First-principles data

optB88-vdW//rev-vdW-DF2 run on the reaction RhCp(CO)2(g) + 5 O2(g) → Rh(s) + 5 CO2(g) + 2 CO(g) + 5/2 H2(g) (remark: this method missed its lab check, putting depositions too far uphill) finished: electronic reaction energy = -19.20 eV, reaction free energy with each gas at 1 bar (200 °C) = -21.52 eV, reaction free energy with each gas at 1 bar (300 °C) = -21.92 eV, reaction free energy with each gas at 1 bar (400 °C) = -22.33 eV
r²SCAN+rVV10 on rev-vdW-DF2 geometries run on one Au atom on free-standing monolayer 1H-NbS2 with two S vacancies, one in each face and as close as they can be (remark: this method missed its lab check; noisy, as this method makes the sheet falsely magnetic) finished: binding energy (at its deepest site, against the free atom, positive if bound) = 4.35 eV, energy relative to the free atom (at the transition state for passing through) = -2.96 eV, energy relative to an adatom on the pristine sheet (at its deepest site) = -2.47 eV, energy relative to an adatom on the pristine sheet (at the transition state for passing through) = -1.09 eV
r²SCAN+rVV10 run on GaF3(01-12) with a single GaF3 unit added, reaction Ga* + 3 F* + Al(CH3)3(g) → GaF2(CH3)(g) + AlF(CH3)2(g) at the added Ga atom (originally bonded to 6 F), 2.01 nm² supercell (remark: this method missed its lab check on which materials etch) finished: overall reaction energy per atom removed = 1.38 eV
DFT-PBEsol run on clean Si0.75Ge0.25(001)-2×1, band of the Si-H stretch of SiH bonded to Ge and two Si (one mode per cell) at the reacting site after the step SiH4(g) → SiH3* + H* (at the two atoms of one dimer (bare Si and bare Si)), 2.4 nm² cell (remark: the product may have lower forms) finished: harmonic wavenumber = 2086 cm-1